Calculated properties

tetragonal P42/nmc ZrO2 with Ca substituting 6.25% of the cation sites and charge-compensating vacancies on 3.12% of the O sites (zero external stress, random alloy modelled by one Zr30Ca2O62 SQS) was studied in HSE06 (remark: not checked against measurements; the tetragonal cell is distorted, and is tetragonal only on average), where its smallest pseudocubic lattice constant equals 5.110 angstrom, its intermediate edge length of the pseudocubic cell equals 5.112 angstrom and its largest of the three pseudocubic cell lengths equals 5.167 angstrom.